Calculated properties

| Compound | Space group | Case | Method | Remark | Result |
|---|---|---|---|---|---|
| In4NP3 | Amm2 | neutral In-site vacancy (next to 4 P), supercell size: 32 atoms | PBEsol | doubtful | total spin magnetic moment of the cell 0.483 μB; largest local magnetic moment (spin contribution) 0.057 μB |
| elpasolite Cs2NaErCl6 | - | La at the Er position, site fraction 1/4 | HSE06 | - | total spin magnetic moment of the cell 9 μB; largest local magnetic moment (spin contribution) 2.958 μB |
| SrCaTi2N4 | P4mm | neutral Ti-site vacancy (site 1 of 2), supercell size: 32 atoms | HSE06 | doubtful | total spin magnetic moment of the cell 4 μB |
| LiScTi2O6 | R3 | neutral Li-site vacancy, supercell size: 40 atoms | PBEsol | - | total spin magnetic moment of the cell 1 μB; largest local magnetic moment (spin contribution) 0.120 μB |